Compound, Symmetry, Functional, Elastic constant C44 [GPa], Poisson's ratio (Hill average), Longitudinal speed of sound in a polycrystal [km/s], Transverse speed of sound in a polycrystal [km/s], Elastic Debye temperature [K]
Au2 Sc3 Zn3, "P-62m, #189", PET-OMAD-S (machine-learned potential), 54.46, 0.324, 4.114, 2.101, 265.8